compound  system  method  remark  result
HfO2 on Al2O3 (both amorphous)  Hf atom (bonded to 7 O at 2.03 to 2.40 Å; 0.6 Å into the amorphous HfO2 from the interface) in a stack  r²SCAN ΔSCF on HSE06 geometries  atoms' shifts narrowly missed their lab check; one small model of the interface; the frozen core made Hf's shifts 21% too large in test molecules  Hf 4f chemical shift from the average binding energy in the bulk-like region of the amorphous HfO2 0.16 eV
baddeleyite-type HfO2  interstitial hydrogen atom complexed with a sulfur-on-oxygen substitution, charge +1, on the O site with 3 Hf at 2.04 to 2.14 Å, atom: Hf with 6 O at 2.04 to 2.27 Å and 1 S at 2.57 Å, 2.6 Å from the defect  PBEsol ΔSCF on r²SCAN geometries  such values missed their lab check, which had only other elements; the frozen core may make Hf's shifts 10 to 20% too large  Hf 4f binding energy shift with respect to the pristine bulk 0.15 eV
stack of HfO2 (monoclinic, (010) orientation) between TiN(001) electrodes with its oxygen content raised by 7.5 atoms/nm²  Hf atom (bonded to 7 O at 2.01 to 2.23 Å; 3.4 Å from the defect's centre; 3.7 Å into the monoclinic HfO2(010) from the electrode's outer plane) at La on Hf's site (3.0 Å into the monoclinic HfO2(010) from the electrode's outer plane) in a stack  PBEsol ΔSCF on r²SCAN geometries  atoms' shifts narrowly missed their lab check; one small model of the interface; includes a wider rearrangement of the stack; the frozen core made Hf's shifts 21% too large in test molecules  Hf 4f chemical shift relative to the same atom in the absence of the defect -0.70 eV; Hf 4f initial-state shift referenced to the same atom without the defect -0.74 eV; final-state contribution to the Hf 4f core-level shift relative to the same atom without the defect 0.04 eV
monoclinic HfO2(001)/amorphous SiO2 stack  Hf atom (bonded to 6 O at 1.88 to 2.73 Å; 2.6 Å from the defect's centre; 0.7 Å into the monoclinic HfO2 from the interface) at an O vacancy (charge +2; 2.6 Å into the monoclinic HfO2 from the interface) in a stack  HSE06 ΔSCF  atoms' shifts narrowly missed their lab check; one small model of the interface; the frozen core made Hf's shifts 21% too large in test molecules  Hf 4f core-level shift relative to the mean binding energy inside the defect-free monoclinic HfO2 0.50 eV